DFT results

DFT (PBE) predicts that perovskite ZnKF$_{3}$ (#221) (remark: doubtful) has a m$_{h}$* (harmonic average over directions) of 1.108 m_0.
MACE-MPA-0+D3(BJ) (machine-learned potential) predicts that trigonal InAlN$_{2}$ (#156) (cell parameters taken from AlGaN$_{2}$) has a Voigt–Reuss–Hill shear modulus of 43.96 GPa, a polycrystalline Young's modulus (Hill) of 125.6 GPa, an elastic stiffness constant C$_{11}$ of 360.6 GPa, an elastic stiffness constant C$_{12}$ of 240.2 GPa, an elastic stiffness constant C$_{13}$ of 241.1 GPa and an elastic stiffness constant C$_{33}$ of 503.9 GPa.
r2SCAN meta-GGA predicts that tetragonal Nb$_{4}$CN$_{2}$ (#139) ((001) biaxial strain, ε = -1.5%) has an average DOS within approximately ±0.2 eV of the Fermi level of 0.439 states/eV per atom, a strain energy of 11.81 meV atom⁻¹ and a half-trace of the in-plane stress tensor (compression negative) of -10.41 GPa.
r2SCAN meta-GGA gives rhombohedral H$_{3}$Cu$_{2}$O$_{3}$Br (#166) (cell parameters taken from H$_{3}$Cu$_{2}$O$_{3}$Cl) an average DOS within approximately ±0.4 eV of the Fermi level of 0.421 states/eV per atom.